First-principles data

* In2AsP (P-4m2), C substituting for P (site 1 of 2), 1 in 6: PET-OMAD-S+D3(BJ) (machine-learned potential) ΔE<sub>sub</sub> 3.09 eV